Calculated properties

With HSE06-D3(BJ)//r2SCAN+rVV10, we obtain for tricarbonyl(trimethylenemethane)ruthenium adsorbed on a full inhibitor layer of (dimethylamino)trimethylsilane (bound by SiMe3(NMe2) + H* → SiC3H9* + C2H7N; 3.1 per nm²), less one molecule per cell, on hydroxylated monoclinic HfO2(-111), with 2.3 terminal OH and 2.3 bridging OH per nm² (1.31 nm² cell) (remark: not checked against measurements; the reference layer relaxed to a lower form) a molecular E_ads, negative for exothermic adsorption of -0.61 eV.
Calculations on Si(NCO)4 adsorbed on a full inhibitor layer of (dimethylamino)trimethylsilane (bound by SiMe3(NMe2) + H* → SiC3H9* + C2H7N; 0.7 per nm²) on methylated amorphous SiO2 with 2.8 × 10¹⁴ Si-CH3/cm² and 1.4 × 10¹⁴ OH/cm² (SiOCH model) (slab cell with a surface area of 1.45 nm²) with ωB97M-V//r2SCAN+rVV10 (remark: not checked against measurements; one patch of a glass that a learned potential made; the slab may have a lower form) yield a molecular E_ads, negative for exothermic adsorption of -0.82 eV.